r2SCAN + harmonic transition-state theory run on cubic trimolybdenum silicide (#223), phosphorus hopping between interstitial positions, p(PH3) = p(H2) = 1 bar, assuming a dilute solution and no compound formation (remark: not checked against measurements) finished: log10 permeability in atoms/(m·s) at 100 °C = -51.5, log10 permeability in atoms/(m·s) at 400 °C = -18.3, log10 permeability in atoms/(m·s) at 800 °C = -2.8